Calculated properties

According to r2SCAN, Ca2CuGa2P3 (P-6m2, #187) has a shear modulus G of 54 GPa and an E-modulus of 130 GPa.
According to r2SCAN+rVV10, Rb2SrB3CN2 (P1, #1) has a theoretical density of 2.32 g/cm^3, a formation energy with respect to competing phases of 65 meV per atom, a cohesive energy of 5.13 eV atom⁻¹ and a DOS at E_F of 0.27 per eV per atom.
According to r2SCAN, Ca7CdO8 (P4/mmm) has an energy gain upon hole self-trapping of 0.12 eV and a depth of the in-gap state of the self-trapped hole of 0.82 eV.
At the r2SCAN+rVV10 level, ZnP6ON10 (C2/m) shows a total magnetic moment per atom of 0.00 μB/atom.
At the PBEsol level, the (001) surface of KCa2Au4 (I4/mmm) shows a work function φ of 1.57 eV.
According to r2SCAN, the La2SiON2Cl2 (130) surface (I-4, #82) has a surface energy of 0.79 J/m².
At the r2SCAN level, Ru(N2)2(CN)2 (Fmm2, #42) shows a total magnetic moment per atom of 0.00 μB/atom.
According to r2SCAN+rVV10, CsSn9Se12S6 (P-3m1, #164) has a fractional area of the dominant set of symmetry-equivalent faces on the Wulff polyhedron of 60 %, a flatness of the Wulff construction of 3.72, an elongation ratio of the Wulff shape of 1 and a nanoparticle formation energy (size 5 nm) of -0.447 eV atom⁻¹.
According to r2SCAN, the La5RhSn4 (041) surface (Cmcm, #63) has a surface energy of 0.73 J/m².
According to r2SCAN, Sc2Mg2Zr2Nb4NiAl9 (R-3m, #166) has a V/N of 17.4 Å3/atom.
At the HSEsol level, K8Ba8Nb7ReS32 (Pm, #6) (NM calculation) shows an enthalpy of formation of -1.52 eV atom⁻¹.
According to r2SCAN+rVV10, ThHf2Se6 (P-31m, #162) has a V/N of 27.9 Å3/atom.
According to r2SCAN, Li2Zr4O3 (R-3m, #166) has a theoretical density of 5.85 g/cm^3, a formation energy with respect to competing phases of 97 meV per atom, a cohesive energy of 5.72 eV atom⁻¹ and a DOS at E_F of 0.21 per eV per atom.
According to HSE06, zinc titanium nitride (P21, #4) has a computed direct gap E_g^dir of 2.92 eV.
At the r2SCAN+rVV10 level, InGaAs2 (P-42c, #112) shows a shear modulus G of 36 GPa and an E-modulus of 92 GPa.
According to r2SCAN+rVV10, K5Pd7Sc5Te19 (P3m1) has a bulk modulus of 50 GPa.
According to HSE06, lithium strontium germanate (I-42m, #121) has a computed direct gap E_g^dir of 6.11 eV.
At the HSE06 level, Si2(CN2)3 (R-3c, #167) shows an enthalpy of formation of -0.11 eV atom⁻¹.
According to r2SCAN, harmonic, PrPaO4 (I41/amd) has a lowest zone-center optical phonon frequency from r2SCAN (imaginary modes shown as negative) of 69 cm-1, a highest Γ-point phonon frequency without LO-TO splitting (r2SCAN) of 632 cm-1, a lowest r2SCAN phonon frequency at zone-boundary points q = G/2 (negative if imaginary) of 63 cm-1, a largest imaginary phonon frequency (r2SCAN, given as negative, 0 if none) of 0 cm-1, a highest frequency in the r²SCAN phonon dispersion of 632 cm-1 and an average phonon frequency (r2SCAN) of 313 cm-1.
According to r2SCAN, the double perovskite Sr2InTaO6 (11-3) surface has a surface energy of 1.40 J/m².
At the HSE06 level, Ca6HfO8 (Fm-3m, #225) shows a total magnetic moment per atom of 0.00 μB/atom.
According to r2SCAN, InTaN2 (Ima2, #46) has an enthalpy of formation of -0.64 eV atom⁻¹.
At the r2SCAN level, La2InAlO6 (P21/c, #14) shows a bulk modulus of 173 GPa.
According to r2SCAN+rVV10, Rb2MgS3 (P-1, #2) (NM calculation) has a computed band gap of 2.56 eV.